Computed values

PET-MAD (a learned potential) gives oxygen on a monolayer of Zn on Pt(111) an E_ads(O) at 1/4 ML of -3.48 eV, an incremental adsorption energy of O from 1/4 to 1/2 ML coverage of -3.04 eV, a differential adsorption energy of oxygen on going from 1/2 to 1 monolayer of -0.742 eV and a perpendicular O vibrational frequency at 1/4 ML of 402 cm⁻¹.
PET-MAD (a learned potential) gives a Σ5(310) grain boundary in W with S in hole 1, in a 2-fold cell a ΔE_seg per defect of -3.50 eV and an excess volume ΔV/A of 0.533 angstrom.
PET-MAD (a learned potential, grain ang: 20, relaxed ang: 15) gives a Σ5(310) grain boundary in Cu a grain boundary energy per unit area of 0.947 J m⁻² and an excess volume ΔV/A of 0.307 angstrom.
PET-MAD (a learned potential, unrelaxed) predicts that the a-Ti0.33(Si,Ge)0.67/Si0.5Ge0.5 interface (sample 3) with B in a cavity of the amorphous film (site 1, no adjacent atoms) has an E_seg relative to the bulk of 2.36 eV.
a tunnelling model on r²SCAN (VASP, relaxed) predicts that Al for Si in plane 1 (site 5, with 1 Ti and 4 Si as neighbours) at a contact of amorphous Ti0.50Si0.50 on Si, wide sample 6 has a log₁₀(ρ_c in Ω·cm²) of -9.00.
r²SCAN (our DFT code, free layers: 2, k points: 12, layers: 7) gives oxygen adsorbed on Al(111) strained by -2% an E_ads(O) at 1/4 ML of -4.50 eV, an incremental adsorption energy of O from 1/4 to 1/2 ML coverage of -4.84 eV, a change in work function at a coverage of 1/4 monolayer of 0.011 eV and a perpendicular O vibrational frequency at 1/4 ML of 417 cm⁻¹.
r²SCAN (VASP, relaxed) predicts that As for Si in plane 2 (site 3, with 4 Si as neighbours) at a contact of amorphous Ni0.50Si0.50 on Si, sample 4 has an E_seg relative to the bulk of -0.877 eV, a ΔSBH for electrons of -0.449 eV and a ΔV on dopant incorporation of 2.65 Å^3.
PET-MAD (a learned potential) gives a Σ5(310) grain boundary in copper with oxygen occupying interstice 1 and carbon replacing the host atom at the spacious site a ΔE_seg per defect of -0.397 eV, a grain boundary energy per unit area of 0.315 J m⁻² and an excess volume ΔV/A of 1.24 angstrom.